Calculated properties

PBEsol gives a 2D slab of vanadium(IV) sulfide (two layers, parallel, S over V) a N(E) within ~0.2 eV of E_F of 0.720 states/eV per atom. PBE+D3(BJ) predicts that a 2D slab of titanium(IV) telluride (two layers, parallel, Te over Ti) has a N(E) within ~0.2 eV of E_F of 0.485 states/eV per atom and an adhesion energy between the two layers of 0.511 J/m². LDA gives a sheet of HfTe2 a N(E) within ~0.2 eV of E_F of 0.295 states/eV per atom. r2SCAN predicts that a sheet of HfSeTe has a N(E) within ~0.2 eV of E_F of 0.131 states/eV per atom.